Simulation summary

compound & symmetry & functional & remark & result \\
\hline
Tl$_{2}$CeS$_{3}$ & C2/m, monoclinic & DFT-r2SCAN & - & r2SCAN gap without SOC 0.54 eV \\
Sr2HoCu2GaO7 & Ima2, No. 46 & DFT-r2SCAN & 4f levels left out & E$_{hull}$ 0.0 meV per atom; mass density 6.45 g cm⁻³; non-4f contribution to the total magnetic moment 0.00 μB per formula unit \\
Be$_{2}$PN$_{3}$ & Cmc2$_{1}$, orthorhombic & DFT-HSE06 & - & calculated bandgap energy 6.33 eV \\
TbPS & Pnma & DFT-HSE06 & 4f levels left out & calculated bandgap energy 0.94 eV \\
Rb2GdP2S7 & C2 & r2SCAN+rVV10 & - & net magnetization 0.58 μ_B/atom \\
Ag$_{2}$AmBr$_{8}$ & C2/m, monoclinic & r2SCAN+rVV10 shifted to the HSE06 gap & - & index of refraction at 589 nm for light polarized almost perpendicular to the ac-plane 1.85; refractive index at 589 nm for light polarized at 15° to a 2.34; principal refractive index at 589 nm (axis inclined 35° to c) 2.46 \\
C$_{18}$H$_{12}$F$_{4}$I$_{2}$N$_{2}$ & P$\bar{1}$, triclinic & r2SCAN+rVV10 & - & number of 5p electrons per iodine atom in filled states 4.8; occupied I 5p band center relative to the valence band maximum -1.56 eV; number of 2p electrons per fluorine atom in filled states 5.2; occupied F 2p band center relative to the valence band maximum -6.36 eV \\
CaMnI$_{4}$ & C2/m, monoclinic & r2SCAN+U+rVV10 & - & electron effective mass along b 0.55 m_0; electron mass 3° off the c-axis 2.8 m_0; m$_{e}$* at 3° from the (100) plane normal 26 m_0 \\
PbZrO$_{4}$ & I4$_{1}$md, tetragonal & r2SCAN shifted to the HSE06 gap & - & n(0) 2.21; optical dielectric constant 4.87; index of refraction at 589 nm 2.31; Δn (long-wavelength limit) 0.121; 589 nm birefringence 0.118; direct absorption edge (α = 1 μm⁻¹) 2.90 eV \\
AgAu$_{4}$Zn & C2/m, monoclinic & DFT-r2SCAN & - & elastic modulus c$_{44}$ 14.9 GPa; elastic modulus c$_{55}$ 16.0 GPa; elastic modulus c$_{66}$ 26.7 GPa; elastic modulus c$_{15}$ 8.9 GPa; elastic modulus c$_{25}$ -7.6 GPa; elastic modulus c$_{35}$ -3.2 GPa \\
RbPb2UBr8 (rubidium lead uranium bromide) & P2/m & DFT-HSE06 & - & calculated bandgap energy 2.12 eV \\
C6H12N2O5S & P-1 & r2SCAN+rVV10 & - & number of 2p electrons per nitrogen atom in filled states 3.7; occupied N 2p band center relative to the valence band maximum -6.73 eV; number of 3p electrons per sulfur atom in filled states 1.2; occupied S 3p band center relative to the valence band maximum -5.59 eV \\
MgCo2SbO6 & R3 & r2SCAN+U & - & first-neighbor distance r(Co–O) 1.94 Å; first-neighbor distance r(Sb–O) 1.98 Å; first-neighbor distance r(Mg–O) 2.03 Å \\
Ag$_{2}$OsBr$_{6}$ & R$\bar{3}$, rhombohedral & r2SCAN+rVV10 & - & number of 4d electrons per silver atom in filled states 9.9; occupied Ag 4d band center relative to the valence band maximum -2.56 eV; number of 5d electrons per osmium atom in filled states 6.3; occupied Os 5d band center relative to the valence band maximum -3.12 eV; number of 4p electrons per bromine atom in filled states 5.3; occupied Br 4p band center relative to the valence band maximum -3.11 eV \\
Ra$_{2}$PtCmO$_{6}$ & Fm$\bar{3}$m, cubic & DFT-r2SCAN & - & Ra 6d PDOS at E$_{F}$ (states/eV/Ra atom) 0.13; Pt 5d PDOS at E$_{F}$ (states/eV/Pt atom) 2.73; Fermi-level density of states projected onto Cm 6d orbitals (eV⁻¹ per Cm atom) 0.043; Fermi-level density of states projected onto Cm 5f orbitals (eV⁻¹ per Cm atom) 1.75; O 2p PDOS at E$_{F}$ (states/eV/O atom) 0.82 \\
8H-CdI$_{2}$ & P3m1, trigonal & r2SCAN+rVV10 shifted to the HSE06 gap & - & direct absorption edge (α = 1 μm⁻¹) 3.67 eV; calculated absorption edge offset above E$_{g}$ 0.44 eV; direct absorption edge (α = 10 μm⁻¹) 3.94 eV; coefficient of direct absorption for 589 nm light 0.00 per μm; η$_{max}$ of an ideal 0.5 μm thick solar cell (direct transitions only) 0.7 % \\
CH3CoNa3O7P2 & P21/m, No. 11 & r2SCAN+rVV10 & - & m*$_{DOS}$ (electrons) 22 m_0; effective conduction band density of states (300 K) 2.7e+21 cm^-3; ΔE to next CB (same spin) 0.83 eV; effective hole mass 26 m_0; valence band DOS mass 19 m_0; valence band effective density of states N$_{v}$ at 300 K 2e+21 cm^-3 \\
Y$_{3}$CuSn$_{3}$ & C2/m, monoclinic & DFT-r2SCAN & - & worst-axis ρ$_{0λ}$ 59.5 ×10⁻¹⁶ Ω m² \\
Sc4CS2 & Cmmm & DFT-r2SCAN & - & elastic modulus c$_{44}$ 60.9 GPa; elastic modulus c$_{55}$ 87.7 GPa; elastic modulus c$_{66}$ 59.1 GPa \\
NH4Fe(HPO3)2 & P63mc & r2SCAN+U+rVV10 & - & number of 3p electrons per phosphorus atom in filled states 1.5; occupied P 3p band center relative to the valence band maximum -5.38 eV; number of 2p electrons per oxygen atom in filled states 5.1; occupied O 2p band center relative to the valence band maximum -2.83 eV \\
K$_{3}$In$_{3}$RhO$_{8}$ & R$\bar{3}$m, rhombohedral & DFT-r2SCAN & - & mean atomic volume 14.9 Å³ per atom \\
Co$_{2}$CrSi & Fm$\bar{3}$m, cubic & DFT-r2SCAN & - & relative change in magnetic moment per unit volumetric strain, (dM/M)/(dV/V) 0.24; incompressibility K 243 GPa \\
C$_{6}$H$_{12}$MgO$_{14}$P$_{2}$ & P$\bar{1}$, triclinic & r2SCAN+rVV10 & - & elastic modulus c$_{44}$ 13.6 GPa; elastic modulus c$_{55}$ 28.8 GPa; elastic modulus c$_{66}$ 22.4 GPa; elastic modulus c$_{14}$ -2.0 GPa; elastic modulus c$_{15}$ -10.0 GPa; elastic modulus c$_{16}$ 0.8 GPa \\
CaZn$_{3}$O$_{4}$ & Cm, monoclinic & DFT-r2SCAN & - & elastic modulus c$_{44}$ 22.7 GPa; elastic modulus c$_{55}$ 16.4 GPa; elastic modulus c$_{66}$ 29.1 GPa; elastic modulus c$_{15}$ 3.3 GPa; elastic modulus c$_{25}$ 0.1 GPa; elastic modulus c$_{35}$ 1.8 GPa \\
Mg$_{3}$RhCu$_{2}$ & P4/mmm, tetragonal & DFT-r2SCAN & - & R at λ = 450 nm 61 %; R at λ = 550 nm 71 %; R at λ = 633 nm 77 %; R at λ = 650 nm 78 % \\
C$_{6}$H$_{10}$FNO$_{4}$ & P$\bar{1}$, triclinic & r2SCAN+rVV10 & - & first-neighbor distance r(H–O) 0.98 Å; first-neighbor distance r(H–N) 1.03 Å; first-neighbor distance r(C–H) 1.09 Å; first-neighbor distance r(C–O) 1.21 Å; first-neighbor distance r(C–F) 1.38 Å \\
CoVTe4 (cobalt vanadium telluride) & Pmn21 & r2SCAN+rVV10 & - & first-neighbor distance r(Co–Te) 2.54 Å; first-neighbor distance r(V–Te) 2.57 Å \\
ZnPuF$_{5}$ & C2/c, monoclinic & r2SCAN+U & - & average atomic basin volume of zinc from Bader analysis 8.7 Å3; average atomic basin volume of plutonium from Bader analysis 18.7 Å3; average atomic basin volume of fluorine from Bader analysis 16.1 Å3 \\
Sc6Rh5Ag & Immm & DFT-r2SCAN & - & EFG tensor eigenvalue V$_{zz}$ for Ag -0.64 ×10²¹ V/m²; Ag quadrupolar asymmetry parameter η$_{Q}$ 0.32 \\
K$_{2}$ReBr$_{4}$Cl$_{2}$ & C2/m, monoclinic & r2SCAN+rVV10 & - & energy separation to the next valence band of the same spin 0.17 eV \\
La3Ir2 & R-3c & DFT-r2SCAN & - & average imaginary part of the interband relative permittivity (800–2500 nm) 27 \\
BaAsSe$_{2}$ & C2, monoclinic & r2SCAN+rVV10 & - & elastic modulus c$_{11}$ 67.1 GPa; elastic modulus c$_{12}$ 12.6 GPa; elastic modulus c$_{13}$ 19.8 GPa; elastic modulus c$_{22}$ 71.9 GPa; elastic modulus c$_{23}$ 11.7 GPa; elastic modulus c$_{33}$ 58.4 GPa \\